First-principles data

| Crystal | System | Functional | Remark | Ionisation energy (face with the higher vacuum level) [eV] | Ionisation energy (face with the lower vacuum level) [eV] | Electron affinity (face with the higher vacuum level) [eV] | Electron affinity (face with the lower vacuum level) [eV] | Theoretical band gap (counting any surface states) [eV] |
|---|---|---|---|---|---|---|---|---|
| a free-standing (001) film of 6 cation layers cut from monoclinic (P21/c) HfO2 | with 1 NH3 taken up on each face per 26 Å² cell | one-shot HSE06 on r²SCAN+rVV10 orbitals and geometries | not checked against measurements; sensitive to the arrangement of H; the k-mesh can miss a band edge | 6.78 | 6.61 | 1.43 | 1.25 | 5.35 |